{"compound": "cobalt disilicide (CoSi2)", "space_group": "Fm-3m, no. 225", "system": "CaF2-type, [100] compression, all other stresses relaxed to zero", "method": "GGA-PBEsol", "σ_true (compression positive) at compressive strain ε = 0.8% [GPa]": 1.18, "σ_true (compression positive) at compressive strain ε = 2% [GPa]": 3.08, "σ_true (compression positive) at compressive strain ε = 4% [GPa]": 6.84, "σ_true (compression positive) at compressive strain ε = 6% [GPa]": 11.5, "σ_true (compression positive) at compressive strain ε = 8% [GPa]": 17.1, "σ_true (compression positive) at compressive strain ε = 10% [GPa]": 24.1}
{"compound": "lithium metaniobate (LiNbO3)", "space_group": "R3c, no. 161", "system": "LiNbO3 prototype, [10-10] compression, all other stresses zero", "method": "r²SCAN", "σ_true (compression positive) at compressive strain ε = 12% [GPa]": 27.7, "σ_true (compression positive) at compressive strain ε = 14% [GPa]": 33.1, "σ_true (compression positive) at compressive strain ε = 16% [GPa]": 38.9}
{"compound": "tantalum(III) nitride (TaN)", "space_group": "P-6m2, no. 187", "system": "WC prototype, [0001] compression, all other stresses zero", "method": "GGA-PBEsol", "σ_true (compression positive) at compressive strain ε = 0.8% [GPa]": 6.50, "σ_true (compression positive) at compressive strain ε = 2% [GPa]": 16.8, "σ_true (compression positive) at compressive strain ε = 4% [GPa]": 35.3, "σ_true (compression positive) at compressive strain ε = 6% [GPa]": 55.9, "σ_true (compression positive) at compressive strain ε = 8% [GPa]": 78.6, "σ_true (compression positive) at compressive strain ε = 10% [GPa]": 103.7}
{"compound": "Co", "space_group": "P63/mmc", "system": "in compression along [10-10], other stresses relaxed", "method": "r²SCAN", "remark": "past the peak, where the crystal may have given way", "σ_true (compression positive) at compressive strain ε = 3.2% [GPa]": 4.35}
{"compound": "gallium mononitride (GaN)", "space_group": "P6_3mc, no. 186", "system": "B4 structure, compression ∥ [10-10], uniaxial stress state", "method": "GGA-PBEsol", "σ_true (compression positive) at compressive strain ε = 0.8% [GPa]": 2.29, "σ_true (compression positive) at compressive strain ε = 2% [GPa]": 5.70, "σ_true (compression positive) at compressive strain ε = 4% [GPa]": 11.3, "σ_true (compression positive) at compressive strain ε = 6% [GPa]": 16.8, "σ_true (compression positive) at compressive strain ε = 8% [GPa]": 21.8, "σ_true (compression positive) at compressive strain ε = 10% [GPa]": 26.4}
{"compound": "elemental silicon (Si)", "space_group": "Fd-3m, no. 227", "system": "under uniaxial compression along [111], all other stress components relaxed", "method": "r²SCAN", "σ_true (compression positive) at compressive strain ε = 12% [GPa]": 23.0, "σ_true (compression positive) at compressive strain ε = 14% [GPa]": 26.0, "σ_true (compression positive) at compressive strain ε = 16% [GPa]": 28.7, "σ_true (compression positive) at compressive strain ε = 18% [GPa]": 30.8, "σ_true (compression positive) at compressive strain ε = 19.4% [GPa]": 31.3, "σ_true (compression positive) at compressive strain ε = 20% [GPa]": 31.3}
{"compound": "carbon (C)", "space_group": "Fd-3m, no. 227", "system": "under uniaxial compression along [111], all other stress components relaxed", "method": "GGA-PBEsol", "σ_true (compression positive) at compressive strain ε = 12% [GPa]": 196.5, "σ_true (compression positive) at compressive strain ε = 14% [GPa]": 239.1, "σ_true (compression positive) at compressive strain ε = 16% [GPa]": 284.3, "σ_true (compression positive) at compressive strain ε = 18% [GPa]": 331.9, "σ_true (compression positive) at compressive strain ε = 20% [GPa]": 381.3, "σ_true (compression positive) at compressive strain ε = 22% [GPa]": 431.3}
{"compound": "lithium metatantalate (LiTaO3)", "space_group": "R3c, no. 161", "system": "LiNbO3 prototype, [2-1-10] compression, all other stresses zero", "method": "r²SCAN", "σ_true (compression positive) at compressive strain ε = 12% [GPa]": 23.8, "σ_true (compression positive) at compressive strain ε = 14% [GPa]": 25.9, "σ_true (compression positive) at compressive strain ε = 15.4% [GPa]": 26.3, "σ_true (compression positive) at compressive strain ε = 16% [GPa]": 26.3, "σ_true (compression positive) at compressive strain ε = 17% [GPa]": 25.8, "σ_true (compression positive) at compressive strain ε = 18% [GPa]": 23.4}
{"compound": "titanium disilicide (TiSi2)", "space_group": "Fddd, no. 70", "system": "C54 structure, axes b < a < c, in compression along [001], other stresses relaxed", "method": "RPBE", "σ_true (compression positive) at compressive strain ε = 12% [GPa]": 59.0, "σ_true (compression positive) at compressive strain ε = 14% [GPa]": 69.2}
{"compound": "gallium monoarsenide (GaAs)", "space_group": "F-43m, no. 216", "system": "under uniaxial compression along [111], all other stress components relaxed", "method": "GGA-PBEsol", "remark": "past the first instability in r2SCAN", "σ_true (compression positive) at compressive strain ε = 20% [GPa]": 19.1, "σ_true (compression positive) at compressive strain ε = 22% [GPa]": 16.3}
{"compound": "aluminum(III) oxide (Al2O3)", "space_group": "R-3c, no. 167", "system": "α-Al2O3 structure type, compressed along [0001] under uniaxial stress conditions", "method": "r²SCAN", "remark": "past the first instability in r2SCAN", "σ_true (compression positive) at compressive strain ε = 24% [GPa]": 119.4, "σ_true (compression positive) at compressive strain ε = 26% [GPa]": 131.4, "σ_true (compression positive) at compressive strain ε = 28% [GPa]": 143.7, "σ_true (compression positive) at compressive strain ε = 30% [GPa]": 159.4}
{"compound": "ruthenium monoaluminide (RuAl)", "space_group": "Pm-3m, no. 221", "system": "under uniaxial compression along [111], all other stress components relaxed", "method": "RPBE", "σ_true (compression positive) at compressive strain ε = 0.8% [GPa]": 2.47, "σ_true (compression positive) at compressive strain ε = 2% [GPa]": 6.57, "σ_true (compression positive) at compressive strain ε = 4% [GPa]": 14.6, "σ_true (compression positive) at compressive strain ε = 6% [GPa]": 24.2, "σ_true (compression positive) at compressive strain ε = 8% [GPa]": 35.7, "σ_true (compression positive) at compressive strain ε = 10% [GPa]": 49.1}
{"compound": "W", "space_group": "Im-3m", "system": "in compression along [111], other stresses relaxed", "method": "GGA-PBEsol", "σ_true (compression positive) at compressive strain ε = 12% [GPa]": 86.7, "σ_true (compression positive) at compressive strain ε = 14% [GPa]": 111.8, "σ_true (compression positive) at compressive strain ε = 16% [GPa]": 140.6}
{"compound": "silicon(IV) oxide (SiO2)", "space_group": "P3_121, no. 152", "system": "α-quartz-type, [0001] compressive loading, uniaxial stress conditions", "method": "RPBE", "remark": "the structure may change to another form before the highest stress; past the first instability in r2SCAN", "σ_true (compression positive) at compressive strain ε = 23% [GPa]": 14.6, "σ_true (compression positive) at compressive strain ε = 24% [GPa]": 14.6, "σ_true (compression positive) at compressive strain ε = 26% [GPa]": 15.0, "σ_true (compression positive) at compressive strain ε = 28% [GPa]": 15.4, "σ_true (compression positive) at compressive strain ε = 30% [GPa]": 15.7}